At the AM05 level, the (001) surface of ZrTa2C3 (Immm) (19.3 Å film) shows a DOS within ~0.2 eV of EF of 0.297 states/eV per atom. According to HSE06@PBE, the (001) surface of rutile GeO2 (P42/mnm) (11.6 Å film) has an ionization potential of 8.32 eV. At the PBEsol level, Ga_Cd in SnCdSe2 (tin cadmium selenide) (P4/mmm) (substituted fraction x = 1/8) shows a DOS within ~0.4 eV of EF of 0.200 states/eV per atom. At the PBEsol level, Cu_i^{0} in β-cristobalite SiO2 (I-42d) (in-plane strain: +1% biaxial, plane: (001), cell size: 24 atoms, μ_O at the O-rich limit) (remark: doubtful: it includes the strain energy of another functional's geometry) shows an E_f of 4.00 eV.